Computed values

(101) face of alpha-cristobalite SiO₂ carrying 4.9 hydroxyls per square nanometre as single silanols, Hf atom (in C7H11HfO2; bonded to 2 O and 5 C, and to O of the surface) of the adsorbed product of the step O-Hf(MeCp)2(OMe)* + H2O → O-Hf(MeCp)(OH)(OMe)* + MeCpH (earlier: Hf(MeCp)2Me(OMe) binds at O-H and loses Me as CH4), surface concentration Γ = 0.61 nm⁻² / r²SCAN ΔSCF on r²SCAN+rVV10 geometries (remark: its lab check passed, but had no case like this; its calibration, in a metal, may not carry over; the product may have lower forms; less sure for a transition metal in a compound) / Hf 4f7/2 core-electron binding energy (CEBE) from the adsorbate-free substrate's vacuum level on a scale anchored to one measured line 22.14 eV